DFT results

formula; space group; method; result
L10 PdZn; -; r²SCAN; "electrons per atom (filled shells, Pd 4d) 9.6; band centre from the Fermi level (filled shells, Pd 4d) -3.39 eV; electrons per atom (filled shells, Zn 3d) 10; band centre from the Fermi level (filled shells, Zn 3d) -7.56 eV"
Y2Al3; Fdd2; r²SCAN; "electrons per atom (filled shells, Y 4d) 2.1; band centre from the Fermi level (filled shells, Y 4d) -1.65 eV; electrons per atom (filled shells, Al 3p) 2.3; band centre from the Fermi level (filled shells, Al 3p) -2.55 eV"